First-principles data

With r2SCAN, we obtain for ordered Pt2Ge0.5Sn0.5 (P-6m2) a ΔHf of -0.23 eV/atom. With PBE+U, we obtain for CdV3O7 (R-3) a ΔHf of -2.24 eV/atom. Calculations on Ge4Sn (C2/m) with PBE (remark: doubtful: it includes the strain energy of another functional's geometry) yield a ΔHf of 0.05 eV/atom. With rVV10, we obtain for ordered ReS0.75Te1.25 (P3m1) a ΔHf of 0.08 eV/atom. With PBEsol, we obtain for LaLuF6 (P2/m) a ΔHf of -4.01 eV/atom. With LAK, we obtain for Hf2Ti2VN5 (I4/mmm) (remark: doubtful: it includes the strain energy of another functional's geometry) a ΔHf of -1.62 eV/atom. Calculations on Zn6SeSTe4 (P3) with LDA yield a ΔHf of -0.49 eV/atom. Calculations on CSiO4 (P321) with LDA (remark: doubtful: it includes the strain energy of another functional's geometry) yield a ΔHf of -1.98 eV/atom. With rev-vdW-DF2, we obtain for SnPb4SeTe4 (R3m) a ΔHf of -0.43 eV/atom. With PBE, we obtain for AlSc2N3 (I-4m2) a ΔHf of -1.48 eV/atom. With SCAN, we obtain for Ni3CoSi8 (R-3m) a ΔHf of -0.40 eV/atom. Calculations on Co2Fe2ScGe2 (Pnnm) with PBE yield a ΔHf of -0.35 eV/atom. Calculations on Nb3AsP2 (Cm) (Cm ordered phase, 25% dissimilar pairs) with SevenNet-0 (machine-learned potential) yield a ΔHf of -0.85 eV/atom. Calculations on HfAl2BaO6 (P4/mmm) with r2SCAN+rVV10 (remark: doubtful: it includes the strain energy of another functional's geometry) yield a ΔHf of -3.22 eV/atom. Calculations on Ge4SSeTe2 (P1) with rev-vdW-DF2 yield a ΔHf of -0.17 eV/atom. Calculations on Hg6Nb (Fm-3m) with PBEsol yield a ΔHf of 0.09 eV/atom.